Simulation summary

According to r²SCAN on HSE06 geometries, zirconium-site calcium in m-zirconia (charge -1, spin 1/2, about C1 symmetry, nucleus: Zr with 7 O at 2.05 to 2.24 Å, 2.22 Å from the atom with the most spin) (remark: this charge is never the stable one; the isotropic part lacks core polarization; in a test radical the isotropic part was over 25% off the all-electron value) has an axial ⁹¹Zr hyperfine coupling b (A∥ = a + 2b) of 0.51 MHz.